{"compound": "Sn2RuNiNb2", "space_group": "I-42d", "system": "at 600 K", "method": "DFT-r2SCAN", "median heat-carrier MFP [nm]": 31, "median vg (heat carriers) [km s⁻¹]": 2.8, "thermal-conductivity-weighted median phonon lifetime [ps]": 9.5}
{"compound": "antiperovskite BiSr3N", "system": "at 600 K", "method": "r2SCAN+rVV10", "median heat-carrier MFP [nm]": 2.8, "median vg (heat carriers) [km s⁻¹]": 1.9, "thermal-conductivity-weighted median phonon lifetime [ps]": 1.8}